monoclinic Ba2YbB2O6Cl [P21/m, monoclinic]; HSE06; theoretical minimum direct band gap 4.69 eV